At the LDA level, the (010) GeSi2N4 surface [P21/m, #11] (6.0 Å thin film) shows an ionization energy of 6.3 eV. In the lab, the (110) surface of GaAs (F-43m) shows an ionisation energy of 5.4 eV (single crystal, (110) face, cleaved surface, photoelectric yield spectra). At the GGA-PBE level, the (110) surface of zinc-blende GaAs [F-43m] (6.1 Å film) shows an ionization energy of 5.0 eV.